Calculated properties

compound, symmetry, system, theory, barrier for electrons from CdTe by HSE06 [eV], barrier for holes from CdTe by HSE06 [eV], limiting barrier from CdTe by HSE06 [eV]
wurtzite MgTe, P63mc, "(10-10) surface, atoms: as cut, against: CdTe", "band alignment (HSE06, as a correction to r2SCAN+rVV10)", 2.05, -0.27, -0.27